DFT results

RuIn3 (001) with a TaAs (001) overlayer | r2SCAN+rVV10 with HSE06 band edges (remark: this method failed a lab check: a barrier's change between two metals on one substrate) | electron Schottky barrier 0.36 eV | hole Schottky barrier 0.20 eV
Nb6C5 on SiGe(110) | r2SCAN with HSE06 band edges (remark: this method failed its lab check) | electron Schottky barrier 0.62 eV | hole Schottky barrier 0.41 eV
BaSi on Si(111), with segregated Zr | r2SCAN with HSE06 band edges (remark: this method failed its lab check) | electron Schottky barrier 0.38 eV | hole Schottky barrier 0.74 eV
Ag(111) on LiNbO3(11−20) (lithium niobate structure) | r2SCAN+rVV10 with HSE06 band edges | electron Schottky barrier 0.83 eV
interface between CuZn and ZnO (000-1) | r2SCAN with HSE06 band edges (remark: this method failed its lab check) | electron Schottky barrier -0.16 eV | hole Schottky barrier 2.66 eV
YIr2 on AlGaN2(0001) | r2SCAN with HSE06 band edges (remark: this method failed its lab check) | electron Schottky barrier 1.77 eV | hole Schottky barrier 2.42 eV
ErPt2 on AlGaN2(0001) | r2SCAN with HSE06 band edges (remark: this method failed its lab check; 4f levels left out) | electron Schottky barrier 1.50 eV | hole Schottky barrier 2.68 eV
interface between Sc3Si5 and Si (111), with interfacial Sn | r2SCAN with HSE06 band edges (remark: this method failed its lab check) | electron Schottky barrier 0.15 eV | hole Schottky barrier 0.97 eV
La2Ni3 on 6H-SiC(000-1) | r2SCAN with HSE06 band edges (remark: this method failed its lab check) | electron Schottky barrier 0.96 eV | hole Schottky barrier 1.95 eV
SnO (001) with a Hf3Ge (100) overlayer | r2SCAN+rVV10 with HSE06 band edges (remark: this method failed a lab check: a barrier's change between two metals on one substrate) | electron Schottky barrier -0.18 eV | hole Schottky barrier 0.42 eV
In4Se3 (010) with an YGe (010) overlayer | r2SCAN+rVV10 with HSE06 band edges (remark: this method failed a lab check: a barrier's change between two metals on one substrate) | electron Schottky barrier -0.15 eV | hole Schottky barrier 0.78 eV
gallium replacing silicon at the interface between ScSi(010) and Si(001), 1.69×10¹⁴ atoms/cm² | DFT-HSE06 (remark: the Fermi level reaches a band edge; a lone dopant may differ; an idealized interface; the same calculation in r2SCAN failed its lab check) | n-type Schottky barrier ΦBn 0.07 eV | p-type Schottky barrier height 1.08 eV
interface between Ru and BeTe (110) | r2SCAN with HSE06 band edges (remark: this method failed a lab check: a barrier's change between two contacts on one III–V crystal; this method failed a lab check: a barrier's change between two nitrides or other such compounds on Si or Ge) | electron Schottky barrier 1.43 eV | hole Schottky barrier 0.98 eV
Pm-3m PrHg(100) on P42/mnm GeO2(100) | r2SCAN+rVV10 with HSE06 band edges (remark: this method failed a lab check: a barrier's change between two metals on one substrate; 4f levels left out) | electron Schottky barrier -0.10 eV | hole Schottky barrier 3.85 eV
interface between CaSi and Si (110), with interfacial H | r2SCAN with HSE06 band edges (remark: this method failed its lab check) | electron Schottky barrier 0.59 eV | hole Schottky barrier 0.53 eV
CuSbS2 (001) with a MnAl (001) overlayer | r2SCAN+rVV10 with HSE06 band edges (remark: this method failed a lab check: a barrier's change between two metals on one substrate) | electron Schottky barrier 0.74 eV | hole Schottky barrier 0.90 eV
Pd (111)/SrF2 (110) (fluorite structure) interface | r2SCAN+rVV10 with HSE06 band edges | electron Schottky barrier 4.85 eV
TaRh3 on O-terminated diamond(001) | r2SCAN with HSE06 band edges (remark: this method failed its lab check) | electron Schottky barrier 2.96 eV | hole Schottky barrier 2.34 eV
interface between Mn5Ge3 and SiGe (110) | r2SCAN with HSE06 band edges | electron Schottky barrier 0.73 eV | hole Schottky barrier 0.31 eV
interface between Yb3Ge5 and GaN (000-1) | r2SCAN with HSE06 band edges (remark: this method failed its lab check) | electron Schottky barrier 1.06 eV | hole Schottky barrier 2.09 eV
RuAl2 (001) with a Co2MnSi (111) overlayer | r2SCAN+rVV10 with HSE06 band edges (remark: this method failed a lab check: a barrier's change between two metals on one substrate) | electron Schottky barrier 0.61 eV | hole Schottky barrier -0.01 eV
Gd on CdS(000-1) | r2SCAN with HSE06 band edges (remark: this method failed a lab check: a barrier's change between two contacts on one III–V crystal; this method failed a lab check: a barrier's change between two nitrides or other such compounds on Si or Ge; 4f levels left out) | electron Schottky barrier -0.69 eV | hole Schottky barrier 2.85 eV
interface between YCu2 and O-terminated diamond (110) | r2SCAN with HSE06 band edges (remark: this method failed its lab check) | electron Schottky barrier 3.38 eV | hole Schottky barrier 1.92 eV
interface between PtGa2 and SiGe (100) | r2SCAN with HSE06 band edges (remark: this method failed its lab check) | electron Schottky barrier 0.81 eV | hole Schottky barrier 0.23 eV